Compound; System; Theory; Remark; Result
diamond cubic silicon; C-H pair (C_{Si}–Hᵢ), total magnetic moment 0 μB for q = +1 and 1 μB for q = 0; r2SCAN; "one charge would lose its carrier to a band; such values missed their lab check"; emission width at 0 K (electron capture at charge +1) 0.10 eV
4H-silicon carbide; silicon divacancy (V_{Si}–V_{Si}), hh configuration (hexagonal Si site + hexagonal Si site), total magnetic moment 6 μB for q = -2 and 5 μB for q = -3, metastable configuration for q = -2; r2SCAN; "the same atoms are lower as another defect; the spin is unsure; the pair isn't bound at some charges; such values missed their lab check"; "emission width at 0 K (electron capture at charge -2) 0.31 eV; emission width at 0 K (hole capture at charge -3) 0.31 eV"
m-hafnium oxide; Zr substitutional on Hf (Zr_{Hf}), total magnetic moment 0 μB for q = 0 and 1 μB for q = -1; r2SCAN; "one charge would lose its carrier to a band; the host also self-traps holes; such values missed their lab check"; emission width at 0 K (hole capture at charge -1) 0.49 eV
wurtzite gallium nitride; interstitial Pt atom (Ptᵢ), total magnetic moment 1 μB for q = +1 and 0 μB for q = 0; HSE06; such values missed their lab check; "emission width at 0 K (electron capture at charge +1) 0.40 eV; emission width at 0 K (hole capture at charge 0) 0.35 eV"
beta-silicon nitride; interstitial Ir atom (Irᵢ), total magnetic moment 2 μB for q = +1 and 1 μB for q = 0; r2SCAN; such values missed their lab check; "emission width at 0 K (electron capture at charge +1) 0.40 eV; emission width at 0 K (hole capture at charge 0) 0.47 eV"